First-principles data

With DFT-r2SCAN, we obtain for a Zn atom (bonded to 4 O; to 5 O without the defect; 2.32 Å from the defect) at an O vacancy (charge +2; the missing O was bonded to 1 In, 1 Ga and 2 Zn; nearest metals Zn at 2.1 Å, Zn at 2.3 Å, In at 2.5 Å, Zn at 3.0 Å and Ga at 3.1 Å) in amorphous InGaZnO₄ cooled from the melt at 3 K/ps (remark: not checked against measurements; a learned potential made the glass; includes a lasting rearrangement of the glass; without the cell's charged background, about 0.2 eV higher per unit of positive charge; with the core hole its sign may differ) a Zn 1s binding energy shift in the initial-state approximation, relative to the Zn mean in the pristine film of 0.43 eV and a ΔE_B(Zn 1s, initial state) with respect to the same site in the defect-free cell of 0.49 eV.